DFT results

the CH3CH2C(O)CHCCHCH/Ir(211) adsorption system was studied in rev-vdW-DF2, where its nearest-neighbour C_ads–Ir_surf distance equals 2.00 Å, its nearest-neighbour O_ads–Ir_surf distance equals 2.11 Å, its d_max(C-C) within the adsorbate equals 1.52 Å and its C–O bond distance in the adsorbate equals 1.28 Å.